Computed values

Ba2Ca4Bi3F2 in I4/mmm, neutral Bi vacancy (9-fold site), 33-atom cell by r2SCAN meta-GGA -> density of states within about 0.4 eV of the Fermi energy 0.558 states/eV per atom
Ta4IrCo in P4/mcc, (101) surface, 7.8 Å film by r2SCAN meta-GGA -> workfunction 4.41 eV
Ru₂ScBa₃O₉ in P3̄m1, No. 164, K_Ba defect (site 1 of 2), on 1 of 6 sublattice sites by OFR2 (remark: doubtful: it includes the strain energy of another functional's geometry) -> substitutional energy 2.90 eV
V₅Nb₃(0 1 0) surface in Cmmm, No. 65, film 11.1 angstroms in thickness by HSE06 hybrid DFT (remark: doubtful: it includes the strain energy of another functional's geometry) -> surface energy γ 2.55 J/m2
Al₄Cu₅Co(0 1 0) surface in C2/m, No. 12, film 7.9 angstroms in thickness by DFT (PBEsol) -> density of states within about 0.2 eV of the Fermi energy 0.549 states/eV per atom, maximum local spin moment 0.994 μB
SnIr₄P₁₁ in Pmm2, No. 25, near configuration by PET-OMAD-S (machine-learned potential) -> pair binding energy (negative = bound) 0.196 eV
AgPtF₆ in R3̄, No. 148 by SCAN+rVV10 -> density of states within about 0.4 eV of the Fermi energy 0.681 states/eV per atom
CaRuRhC2 in I-4m2, (100) surface, 11.1 Å film by r2SCAN meta-GGA -> calculated Eg 0.00 eV
SnVO₄ in Cmmm, No. 65 by HSE06 hybrid DFT -> B0 243 GPa
Al₃PAsSb in P1, No. 1, neutral V_Al defect (site 1 of 6), 48-atom supercell by r2SCAN meta-GGA -> average outward relaxation of the first-neighbor shell around the defect -0.010 Å, maximum host-atom displacement 0.169 Å
SnZnY in P6₃/mmc, No. 194, As_Sn defect, on 1 of 12 sublattice sites by r2SCAN meta-GGA -> unit-cell edge length a 4.431 Å, lattice constant c 16.16 Å, avg. dopant–NN distance (3 neighbors) 2.611 Å, relative change in mean atomic volume -1.083 %
AlGaPtSc, (110)-oriented film, thickness ≈ 12 Å, indices referred to the ordered cell, Zr substituted for the outermost Sc by r2SCAN meta-GGA -> calculated Eg 0.00 eV